Crystal & Case & Method & log10 of the backward rate constant in site⁻¹ s⁻¹ at 300 °C and unit coverages \\
\hline
transfer of one oxygen atom from HCOOH* to the surface, leaving CHOH*, on Rh(111) initially covered with 1.9 EtCp groups/nm² & 1.57 nm² surface supercell & harmonic transition-state theory on RPBE//rev-vdW-DF2 & 5.2 \\